LAK on r²SCAN geometries gives an O atom (bonded to 3 In and 1 Zn; 3.26 Å from the defect) at an O vacancy with one H 2.8 Å away (charge -1; as H on metal; the missing O was bonded to 3 In; the metals nearest to the vacant site are In at 1.6 Å, In at 1.8 Å, In at 2.3 Å, In at 3.2 Å and Ga at 3.6 Å) in amorphous In-Ga-Zn oxide (In:Ga:Zn = 3:1:1) (remark: such values missed their lab check; a learned potential made the glass; it may ionize in a larger cell; metals trap two of the electrons, and in HSE06 such forms are almost never as stable as charge +1) a C_Q (e²qQ/h) of ¹⁷O of 2.26 MHz.
LAK on r²SCAN geometries gives an O atom (bonded to 3 In and 1 Ga; 3.20 Å from the defect) at an O vacancy holding one H (charge +1; as H on metal; the missing O was bonded to 1 In and 2 Ga; nearest metals Ga at 1.6 Å, In at 2.2 Å, Ga at 2.8 Å, In at 3.4 Å and Ga at 3.6 Å) in amorphous In-Ga oxide (In:Ga = 1:1) (remark: such values missed their lab check; a learned potential made the glass; includes a lasting rearrangement of the glass) a C_Q (e²qQ/h) of ¹⁷O of -2.25 MHz.
LAK on r²SCAN geometries predicts that an O atom (bonded to 4 In; 3.29 Å from the defect) at interstitial H (charge +1; as a hydroxyl; nearest metals Zn at 2.5 Å, In at 2.8 Å, In at 2.9 Å, In at 2.9 Å and In at 3.0 Å) in amorphous indium gallium zinc oxide with an atomic ratio of In:Ga:Zn = 10:1:1 (remark: such values missed their lab check; a learned potential made the glass; the sign means little, as η is near 1) has a C_Q (e²qQ/h) of ¹⁷O of -1.40 MHz.
HSE06 on r²SCAN geometries gives an O atom (bonded to 1 In and 3 Zn; 3.18 Å from the defect) at interstitial H (charge +1; as a hydroxyl; nearest metals Zn at 2.3 Å, Zn at 2.5 Å, In at 2.7 Å, In at 2.7 Å and In at 2.7 Å) in amorphous In-Zn oxide (In:Zn = 1:2) (remark: such values missed their lab check; a learned potential made the glass) a C_Q (e²qQ/h) of ¹⁷O of -1.04 MHz.
HSE06 on r²SCAN geometries gives an O atom (bonded to 1 In and 2 Ga; to 2 In and 2 Ga without the defect; 3.73 Å from the defect) at an O vacancy (charge +2; the missing O was bonded to 3 In and 1 Ga; nearest metals In at 2.3 Å, In at 2.3 Å, Ga at 2.5 Å, In at 2.9 Å and Ga at 3.6 Å) in amorphous In-Ga oxide (In:Ga = 1:2) (remark: such values missed their lab check; a learned potential made the glass; includes a lasting rearrangement of the glass) a C_Q (e²qQ/h) of ¹⁷O of 6.04 MHz.
LAK on r²SCAN geometries gives an O atom (bonded to 3 In and 1 Zn; 3.77 Å from the defect) at an O vacancy holding one H (charge -1; as H on metal; the missing O was bonded to 2 In and 1 Zn; nearest metals In at 1.4 Å, In at 2.0 Å, Zn at 3.1 Å, Zn at 3.2 Å and In at 3.7 Å) in amorphous ternary oxide containing indium and zinc in a mole ratio of 2 to 1 (remark: such values missed their lab check; a learned potential made the glass; metals trap two of the electrons, and in HSE06 such forms are almost never as stable as charge +1; includes a lasting rearrangement of the glass; the sign means little, as η is near 1) a C_Q (e²qQ/h) of ¹⁷O of 3.17 MHz.
DFT (r2SCAN) predicts that an O atom (bonded to 2 In and 2 Zn at 1.98 to 2.52 Å) in amorphous indium gallium zinc oxide with an atomic ratio of In:Ga:Zn = 5:1:6 (defect-free, quenched sample 7) (remark: such values missed their lab check; a learned potential made the glass) has a C_Q (e²qQ/h) of ¹⁷O of 3.25 MHz and an EFG tensor asymmetry of 0.77.
DFT (r2SCAN) predicts that an O atom (bonded to 1 In, 1 Ga and 1 Zn at 1.82 to 2.06 Å) in amorphous indium gallium zinc oxide with an atomic ratio of In:Ga:Zn = 3:2:1 (defect-free, quenched sample 7) (remark: such values missed their lab check; a learned potential made the glass) has a C_Q (e²qQ/h) of ¹⁷O of 3.74 MHz and an EFG tensor asymmetry of 0.52.
DFT (r2SCAN) gives an O atom (bonded to 2 In and 2 Zn; 3.05 Å from the defect) at an O vacancy with one H 2.8 Å away (charge -1; as H on metal; the missing O was bonded to 2 Ga and 2 Zn; the metals nearest to the vacant site are Ga at 1.5 Å, Ga at 1.6 Å, Zn at 2.5 Å, Zn at 2.8 Å and Ga at 3.6 Å) in low-density amorphous structure of InGaZnO$_{4}$ at 5.24 grams per cubic centimetre (remark: such values missed their lab check; a learned potential made the glass; metals trap two of the electrons, and in HSE06 such forms are almost never as stable as charge +1) a C_Q (e²qQ/h) of ¹⁷O of 6.27 MHz and an EFG tensor asymmetry of 0.35.
DFT (r2SCAN) predicts that an O atom (bonded to 1 Ga and 2 Zn; to 1 Ga and 3 Zn without the defect; 3.55 Å from the defect) at interstitial H (charge -1; as a hydroxyl; nearest metals In at 2.3 Å, Ga at 2.5 Å, Ga at 2.6 Å, Ga at 2.7 Å and Zn at 3.0 Å) in amorphous indium gallium zinc oxide with an atomic ratio of In:Ga:Zn = 2:3:1 (remark: such values missed their lab check; a learned potential made the glass; metals trap two of the electrons, and in HSE06 such forms are almost never as stable as charge +1; includes a lasting rearrangement of the glass) has a C_Q (e²qQ/h) of ¹⁷O of 4.43 MHz and an EFG tensor asymmetry of 0.42.
HSE06 on r²SCAN geometries predicts that an O atom (bonded to 1 In and 2 Ga; 2.39 Å from the defect) at interstitial H (charge -1; as a hydroxyl; nearest metals Ga at 2.6 Å, Ga at 2.6 Å, Ga at 2.7 Å, Ga at 2.8 Å and Ga at 3.0 Å) in amorphous In-Ga oxide (In:Ga = 1:5) (remark: such values missed their lab check; a learned potential made the glass; metals trap two of the electrons, and in HSE06 such forms are almost never as stable as charge +1; includes a lasting rearrangement of the glass) has a C_Q (e²qQ/h) of ¹⁷O of 6.01 MHz.
HSE06 on r²SCAN geometries gives an O atom (bonded to 3 Ga at 1.87 to 2.06 Å) in amorphous Ga-Zn oxide (Ga:Zn = 5:1) (defect-free, quenched sample 3) (remark: such values missed their lab check; a learned potential made the glass) a C_Q (e²qQ/h) of ¹⁷O of 5.17 MHz.
DFT (r2SCAN) gives an O atom (bonded to 2 Ga and 1 Zn; 3.99 Å from the defect) at an O vacancy holding one H (charge +1; as H on metal; the missing O was bonded to 3 Ga; nearest metals Ga at 1.8 Å, Ga at 2.0 Å, Ga at 2.5 Å, Ga at 3.4 Å and In at 3.6 Å) in amorphous In-Ga-Zn oxide (In:Ga:Zn = 1:4:1) (remark: such values missed their lab check; a learned potential made the glass) a C_Q (e²qQ/h) of ¹⁷O of 5.66 MHz and an EFG tensor asymmetry of 0.60.
HSE06 on r²SCAN geometries predicts that an O atom (bonded to 2 In, 1 Ga and 1 Zn; 3.97 Å from the defect) at interstitial H (charge +1; as a hydroxyl; nearest metals Zn at 2.3 Å, Zn at 2.4 Å, Ga at 2.8 Å, Zn at 3.1 Å and Ga at 3.2 Å) in amorphous indium gallium zinc oxide with an atomic ratio of In:Ga:Zn = 1:1:2 (remark: such values missed their lab check; a learned potential made the glass) has a C_Q (e²qQ/h) of ¹⁷O of -2.01 MHz.
HSE06 on r²SCAN geometries predicts that an O atom (bonded to 3 In and 1 Ga at 2.01 to 2.37 Å) in amorphous In-Ga oxide (In:Ga = 2:1) (defect-free, quenched sample 4) (remark: such values missed their lab check; a learned potential made the glass) has a C_Q (e²qQ/h) of ¹⁷O of 2.08 MHz.
DFT (r2SCAN) predicts that an O atom (bonded to 2 Ga at 1.78 to 1.81 Å) in amorphous ternary oxide containing gallium and zinc in a mole ratio of 2 to 1 (defect-free, quenched sample 4) (remark: such values missed their lab check; a learned potential made the glass) has a C_Q (e²qQ/h) of ¹⁷O of -4.66 MHz and an EFG tensor asymmetry of 0.79.
LAK on r²SCAN geometries predicts that an O atom (bonded to 4 Zn; 2.76 Å from the defect) at an O vacancy (charge +2; the missing O was bonded to 1 Ga and 3 Zn; nearest metals Zn at 2.3 Å, Zn at 2.8 Å, Zn at 3.3 Å, Zn at 3.3 Å and Zn at 3.6 Å) in amorphous ternary oxide containing gallium and zinc in a mole ratio of 1 to 2 (remark: such values missed their lab check; a learned potential made the glass; includes a lasting rearrangement of the glass) has a C_Q (e²qQ/h) of ¹⁷O of 1.93 MHz.
DFT (r2SCAN) predicts that an O atom (bonded to 4 Zn; 3.46 Å from the defect) at interstitial H (charge -1; as a hydroxyl; nearest metals Zn at 2.4 Å, Zn at 2.5 Å, Zn at 2.8 Å, Zn at 2.8 Å and Zn at 2.8 Å) in amorphous ternary oxide containing indium and zinc in a mole ratio of 1 to 1 (remark: such values missed their lab check; a learned potential made the glass; it may ionize in a larger cell; metals trap two of the electrons, and in HSE06 such forms are almost never as stable as charge +1) has a C_Q (e²qQ/h) of ¹⁷O of 2.14 MHz and an EFG tensor asymmetry of 0.83.
HSE06 on r²SCAN geometries predicts that an O atom (neighbours Ga at 1.91 Å (which has 5 O), Ga at 1.92 Å (4 O), Ga at 1.96 Å (4 O); 2.16 Å from the defect) at an O vacancy (charge +2; the missing O was bonded to 3 Ga; nearest metals Ga at 1.9 Å, Ga at 2.4 Å, Ga at 2.7 Å, Ga at 3.0 Å and Ga at 3.2 Å) in Ga$_{2}$O$_{3}$ in the amorphous phase (remark: such values missed their lab check; a learned potential made the glass) has a C_Q (e²qQ/h) of ¹⁷O of 6.87 MHz and an EFG tensor asymmetry of 0.37.
HSE06 on r²SCAN geometries gives an O atom (bonded to 4 In; 3.34 Å from the defect) at an O vacancy with one H 4.0 Å away (charge -1; as H on metal; the missing O was bonded to 4 In; the metals nearest to the vacant site are In at 1.7 Å, In at 1.9 Å, In at 2.0 Å, Zn at 3.7 Å and Ga at 3.8 Å) in amorphous indium gallium zinc oxide with an atomic ratio of In:Ga:Zn = 4:1:1 (remark: such values missed their lab check; a learned potential made the glass; metals trap two of the electrons, and in HSE06 such forms are almost never as stable as charge +1) a C_Q (e²qQ/h) of ¹⁷O of 1.64 MHz.
HSE06 on r²SCAN geometries gives an O atom (bonded to 2 Ga and 1 Zn; 2.79 Å from the defect) (the lower in coupling of 2 such) at an O vacancy with one H 3.9 Å away (charge -1; as H on metal; the missing O was bonded to 3 Ga; the metals nearest to the vacant site are Ga at 1.3 Å, Ga at 1.5 Å, Zn at 1.8 Å, Zn at 3.2 Å and Zn at 3.3 Å) in amorphous Ga-Zn oxide (Ga:Zn = 1:1) (remark: such values missed their lab check; a learned potential made the glass; metals trap two of the electrons) a C_Q (e²qQ/h) of ¹⁷O of 5.03 MHz.
DFT (r2SCAN) gives an O atom (bonded to 4 In; 3.50 Å from the defect) at an O vacancy (charge +2; the missing O was bonded to 3 In; nearest metals In at 2.3 Å, In at 2.4 Å, In at 2.4 Å, In at 3.2 Å and In at 3.5 Å) in amorphous ternary oxide containing indium and zinc in a mole ratio of 5 to 1 (remark: such values missed their lab check; a learned potential made the glass) a C_Q (e²qQ/h) of ¹⁷O of 2.82 MHz and an EFG tensor asymmetry of 0.42.
HSE06 on r²SCAN geometries predicts that an O atom (bonded to 3 In; 3.12 Å from the defect) at an O vacancy (charge 0; the missing O was bonded to 3 In and 1 Ga; nearest metals In at 1.7 Å, In at 2.0 Å, Ga at 2.4 Å, In at 2.7 Å and In at 3.6 Å) in amorphous In-Ga oxide (In:Ga = 3:1) (remark: such values missed their lab check; a learned potential made the glass) has a C_Q (e²qQ/h) of ¹⁷O of 5.34 MHz.